DFT results

r²SCAN+rVV10 run on rhombohedral potassium trifluorostannate(II) (R3c, rhombohedral) finished: highest zone-centre vibrational wavenumber excluding the longitudinal-optical (LO) shift = 463 1/cm, dominant Raman peak position (120–400 cm⁻¹ window) = 345 1/cm, dS/dΩ of the strongest Raman line within 120–400 cm⁻¹ = 52.9 10⁻⁹ per cm and steradian, differential Raman cross-section per unit volume summed over all non-LO lines between 120 and 400 cm⁻¹ = 115.9 10⁻⁹ per cm and steradian, peak area of the strongest Raman mode in the 120–400 cm⁻¹ region normalized to the area of the entire spectrum = 22 %